Compound, Symmetry, Case, Theory, Remark, "Slope of the formation energy with tensile biaxial strain in the (001) plane (charge -3, Fermi level at the valence band top) [meV/%]", "Slope of the formation energy with tensile strain under uniaxial stress along [100] (charge -3, Fermi level at the valence band top) [meV/%]"
monoclinic HfO2, P21/c, "defect pair of a Hf vacancy and a W-on-Hf substitution, in its lowest form at each charge", r²SCAN, the supercell may bias an open shell's anisotropy; not checked against measurements, -139, -141